With r²SCAN, we obtain for a (101) film of Ru2PtAl3 (about 11 Å thick ({310} on the underlying cubic axes), with Ge for the outermost Al) a vacuum work function of 4.37 eV. With HSE06, we obtain for the (001) surface of ZnTa2O6 [P42/mnm] (9.2 Å film) an EA of 4.32 eV. Calculations on Ag₂CuS₄Sn [I4̄, No. 82] with LDA yield a mean density of states in a window of roughly ±0.4 eV centred on EF of 0.556 states/eV per atom. Calculations on the (11-20) surface of Mg4IrPtIn2 [P-6m2] (4.6 Å film) with HSE06 yield a theoretical E_gap of 0.00 eV. Calculations on a neutral Sb vacancy (site 2 of 3) in As₄Ga₈PSb₃ [R3m, No. 160] (48-atom cell) with PBEsol yield a theoretical electronic gap between occupied and empty levels of 0.000 eV. With PET-MAD-S 1.6 (machine-learned potential), we obtain for Mo₂Zn [P3̄m1, No. 164] (remark: without LO-TO splitting) a top zone-centre optical mode of 234 cm-1. Calculations on a neutral N interstitial defect in CoHf₂V₃ [R3̄m, No. 166] (24-atom cell, from the pure elements) with BEEF-vdW (remark: doubtful: it includes the strain energy of another functional's geometry) yield an energy of formation of -0.71 eV. With LDA, we obtain for the (001) Nb₂RuTa₂ surface [I4/mmm, No. 139] (16.3 Å film) a vacuum work function of 4.28 eV.